DFT-PBE predicts that ScAlGa2N4 (Pm) (remark: without LO-TO splitting) has a highest zone-center phonon frequency of 678 cm-1.
DFT-PBE gives ordered Ga0.5Al0.5N (R3m) (+3% biaxial strain in (0001), no Poisson relaxation) (remark: without LO-TO splitting) a highest zone-center phonon frequency of 659 cm-1.